{"formula": "non-crystalline InGaZnO4", "case": "In atom (bonded to 5 O; to 4 O without the defect; 2.20 Å from the defect) at an O vacancy (charge +2; the missing O was bonded to 3 In and 1 Zn; nearest metals In at 2.2 Å, In at 2.4 Å, Zn at 2.5 Å, In at 2.5 Å and Zn at 3.1 Å)", "xc": "DFT-r2SCAN", "remark": "not checked against measurements; a learned potential made the glass; without the cell's charged background, about 0.2 eV higher per unit of positive charge; with the core hole its sign may differ", "initial-state In 1s binding-energy shift (relative to its element's mean in the defect-free film) [eV]": 0.43, "initial-state In 1s binding-energy shift (relative to the same atom without the defect) [eV]": 0.50}